We ran transition-state theory on HSE06-D3(BJ)//r2SCAN+rVV10 on the reaction O-H* + Ru(EtCp)2 → O-Ru(EtCp)* + EtCpH (Ru(EtCp)2 = bis(ethylcyclopentadienyl)ruthenium) at a full inhibitor layer of (3-aminopropyl)triethoxysilane (bound by APTES + H* → SiC7H18NO2* + C2H6O; 1.4 per nm²), less one molecule per cell, on amorphous SiO₂ surface with an OH density of 4.1 nm⁻² (1.45 nm² cell, gas at 10 Pa) (remark: not checked against measurements; one patch of a glass that a learned potential made; the slab has a lower form; with estimated vibrations) and found that its log10 of the first-order rate constant for desorption of the gaseous product in s⁻¹ at 250 °C is 8.0 and its log10 of the fraction of impinging molecules that react at 250 °C is -21.1. We ran transition-state theory on r2SCAN+rVV10 on the reaction C4H11O3Si* + H2 → Si(nBu)(OH)3 + H* at a full inhibitor layer of butyltrihydroxysilane (bound by Si(nBu)(OH)3 + OH* → SiC4H11O3* + H2O; 3.6 per nm²) on amorphous Al₂O₃ surface with an OH density of 7.2 nm⁻² (1.11 nm² cell, gas at 10 Pa) (remark: this method missed its lab check on layers' densities and losses; one patch of a glass that a learned potential made; the slab has a lower form) and found that its log10 of the first-order rate constant for desorption of the gaseous product in s⁻¹ at 250 °C is 9.3 and its log10 of the fraction of impinging molecules that react at 250 °C is -24.9. We ran transition-state theory on r2SCAN+rVV10 on the reaction C5H13O2Si* + H2O → C5H14O2Si + OH* at a full inhibitor layer of trimethoxy(propyl)silane (bound by Si(nPr)(OMe)3 → SiC5H13O2* + CH3O*; 1.3 per nm²) on clean (001) surface of C54-TiSi₂ (1.57 nm² cell, gas at 10 Pa) (remark: this method missed its lab check on layers' densities and losses; the slab has a lower form) and found that its log10 of the first-order rate constant for desorption of the gaseous product in s⁻¹ at 250 °C is 7.2 and its log10 of the fraction of impinging molecules that react at 250 °C is -1.5. We ran transition-state theory on r2SCAN+rVV10 on the reaction Ru(EtCp)2 → C14H17Ru* + H* (by C-H scission, and then H2O leaves to the gas; Ru(EtCp)2 = bis(ethylcyclopentadienyl)ruthenium) at a full inhibitor layer of (dimethylamino)trimethylsilane (bound by SiMe3(NMe2) + H* → SiC3H9* + C2H7N; 2.8 per nm²), less one molecule per cell, on OH-terminated wz-CoO(0001), 5.7 bridge-bonded OH per nm², a model for cobalt's native oxide (1.40 nm² cell, gas at 10 Pa) (remark: not checked against measurements; with estimated vibrations) and found that its log10 of the first-order rate constant for desorption of the gaseous product in s⁻¹ at 250 °C is 10.4 and its log10 of the fraction of impinging molecules that react at 250 °C is -4.9. When the reaction Ru(tmm)(CO)3 → Ru(tmm)(CO)2* + CO (Ru(tmm)(CO)3 = tricarbonyl(trimethylenemethane)ruthenium) on Si(110), with one H on each top Si atom (1.25 nm² cell, gas at 10 Pa) is calculated with transition-state theory on HSE06-D3(BJ)//r2SCAN+rVV10 (remark: not checked against measurements), the log10 of the first-order rate constant for desorption of the gaseous product in s⁻¹ at 250 °C is 12.7. We ran transition-state theory on r2SCAN+rVV10 on the reaction [C3H5O]* + Hf(NMe2)4 → NMe2* + [C3H5O]Hf(NMe2)3 (Hf(NMe2)4 = tetrakis(dimethylamido)hafnium) at a full inhibitor layer of acetone (bound by acetone → C3H5O* + ½ H2; 4.7 per nm²) on clean (110) facet of W (1.48 nm² cell, gas at 10 Pa) (remark: not checked against measurements; with estimated vibrations) and found that its log10 of the first-order rate constant for desorption of the gaseous product in s⁻¹ at 250 °C is 13.0 and its log10 of the fraction of impinging molecules that react at 250 °C is -20.5. We ran transition-state theory on optB88-vdW//r2SCAN+rVV10 on the reaction F* + HfCl4 → Cl* + HfFCl3 at a full inhibitor layer of aniline (bound by aniline → aniline*; 3.3 per nm²) on amorphous HfO₂ with 6.7 × 10¹⁴ F atoms/cm² (1.19 nm² cell, gas at 10 Pa) (remark: not checked against measurements; one patch of a glass that a learned potential made; the slab has a lower form; with estimated vibrations) and found that its log10 of the first-order rate constant for desorption of the gaseous product in s⁻¹ at 250 °C is 12.9. When the reaction C4H10N* → C4H9N + H* at a full inhibitor layer of butylamine (bound by BuNH2 → C4H10N* + ½ H2; 5.6 per nm²) on clean TiN(100) surface (1.78 nm² cell) is calculated with transition-state theory on r2SCAN+rVV10 (remark: this method missed its lab check on layers' densities and losses), the log10 of the first-order rate constant for desorption of the gaseous product in s⁻¹ at 250 °C is 6.7. When the reaction C8H20NSi* + H2 → SiMe2(nBu)(NMe2) + H* at a full inhibitor layer of butyl(dimethylamino)dimethylsilane (bound by SiMe2(nBu)(NMe2) → SiC8H20N* + ½ H2; 1.3 per nm²) on bare Cu(111) (1.48 nm² cell, gas at 10 Pa) is calculated with transition-state theory on r2SCAN+rVV10 (remark: this method missed its lab check on layers' densities and losses), the log10 of the first-order rate constant for desorption of the gaseous product in s⁻¹ at 250 °C is 5.5 and the log10 of the fraction of impinging molecules that react at 250 °C is -7.8. When the reaction C4H9S* → C4H8 + S* + H* at a full inhibitor layer of butanethiol (bound by BuSH → C4H9S* + ½ H2; 5.0 per nm²) on Mo(110), with half a layer of O in threefold hollows (2×1) (1.82 nm² cell) is calculated with transition-state theory on r2SCAN+rVV10 (remark: this method missed its lab check on layers' densities and losses; with estimated vibrations), the log10 of the first-order rate constant for desorption of the gaseous product in s⁻¹ at 250 °C is 10.7. When the reaction C4H10N* → C4H9N + H* at a full inhibitor layer of butylamine (bound by BuNH2 → C4H10N* + ½ H2; 2.5 per nm²) on bare Ru(0001) (1.57 nm² cell) is calculated with transition-state theory on r2SCAN+rVV10 (remark: this method missed its lab check on layers' densities and losses), the log10 of the first-order rate constant for desorption of the gaseous product in s⁻¹ at 250 °C is 2.8. When the reaction [C4H10O3P]H* + Ru(EtCp)2 → [C4H10O3P]Ru(EtCp)* + EtCpH (Ru(EtCp)2 = bis(ethylcyclopentadienyl)ruthenium) at a full inhibitor layer of butylphosphonic acid (bound by BuPO3H2 + OH* → PC4H10O3* + H2O; 4.5 per nm²), less one molecule per cell, on hydroxylated monoclinic ZrO₂(1̄11) with 4.5 bridging OH nm⁻² (1.33 nm² cell, gas at 10 Pa) is calculated with transition-state theory on HSE06-D3(BJ)//r2SCAN+rVV10 (remark: not checked against measurements; the reference layer relaxed to a lower form; with estimated vibrations), the log10 of the first-order rate constant for desorption of the gaseous product in s⁻¹ at 250 °C is 10.4. When the reaction C9H22NO3Si* → C9H20O3Si + NH2* at a full inhibitor layer of (3-aminopropyl)triethoxysilane (bound by APTES → SiC9H22NO3* + H*; 1.7 per nm²) on amorphous Si3N4 with 4.3 NH2 and 4.3 NH per nm² (1.16 nm² cell) is calculated with transition-state theory on r2SCAN+rVV10 (remark: this method missed its lab check on layers' densities and losses; its edge-sharing tetrahedra may be unusually reactive; one patch of a glass that a learned potential made; the slab has a lower form), the log10 of the first-order rate constant for desorption of the gaseous product in s⁻¹ at 250 °C is 9.4. When the reaction C5H14NSi* + H2O → SiMe3(NMe2) + OH* at a full inhibitor layer of (dimethylamino)trimethylsilane (bound by SiMe3(NMe2) → SiC5H14N* + ½ H2; 2.0 per nm²) on clean (0001) facet of Co (1.47 nm² cell, gas at 10 Pa) is calculated with transition-state theory on r2SCAN+rVV10 (remark: this method missed its lab check on layers' densities and losses), the log10 of the first-order rate constant for desorption of the gaseous product in s⁻¹ at 250 °C is 10.0 and the log10 of the fraction of impinging molecules that react at 250 °C is -5.9. When the reaction [C4H9S]* + HfCl4 → Cl* + [C4H9S]HfCl3 at a full inhibitor layer of butanethiol (bound by BuSH → C4H9S* + H*; 3.6 per nm²), less one molecule per cell, on bare CoSi2(111), ending in a Si-Co-Si trilayer (1.10 nm² cell, gas at 10 Pa) is calculated with transition-state theory on r2SCAN+rVV10 (remark: not checked against measurements; with estimated vibrations), the log10 of the first-order rate constant for desorption of the gaseous product in s⁻¹ at 250 °C is 4.2 and the log10 of the fraction of impinging molecules that react at 250 °C is -9.6. When the reaction O-H* + Ta(NMe2)5 → O-Ta(NMe2)4* + HNMe2 (Ta(NMe2)5 = pentakis(dimethylamido)tantalum) on disordered RuO2 layer on Ru(0001), with 3.8 OH per nm² (a model of ruthenium's native oxide) (1.57 nm² cell, gas at 10 Pa) is calculated with transition-state theory on optB88-vdW//r2SCAN+rVV10 (remark: not checked against measurements; its electronic state is in doubt; one patch of a glass that a learned potential made), the log10 of the first-order rate constant for desorption of the gaseous product in s⁻¹ at 250 °C is 12.6.